Compound, System, Method, Remark, Result
clean m-ZrO2(-111), "F atom (in C5HF6O2; bonded to C; one of 6 alike) of reacted hexafluoroacetylacetone (enol) (split into C5HF6O2 (on Zr) and H (on O)), coverage 0.75 per nm²", r²SCAN ΔSCF on r²SCAN+rVV10 geometries, not checked against measurements; other products may be lower, "core-level F 1s binding-energy shift relative to F bonded to C in gaseous Hhfac, a mean over 6 such atoms -1.22 eV; initial-state part of the F 1s shift (relative to F bonded to C in gaseous Hhfac, a mean over 6 such atoms) 0.09 eV; final-state (screening) part of the F 1s shift (relative to F bonded to C in gaseous Hhfac, a mean over 6 such atoms) -1.31 eV"
hydroxylated m-HfO2(001) at a bridging OH coverage of 7.6 nm⁻², "F atom (bonded to C; F-C 1.34 Å; one of 3 alike) of intact adsorbed hexafluoroacetylacetone (enol), coverage 0.95 per nm²", HSE06 ΔSCF on r²SCAN+rVV10 geometries, "not checked against measurements; at best metastable, as a reacted form is lower", "core-level F 1s binding-energy shift relative to F bonded to C in gaseous Hhfac, a mean over 3 such atoms -1.38 eV"